DFT results

Task: estimate the GGA-PBEsol result for the (11-20) facet of MoHfN2 (P-6m2) (slab thickness = 5.4 Å).
Answer: vacuum work function 3.47 eV

Task: estimate the r²SCAN result for the (110) facet of B2 FeCo (Pm-3m) (slab thickness = 6.0 Å).
Answer: vacuum work function 4.85 eV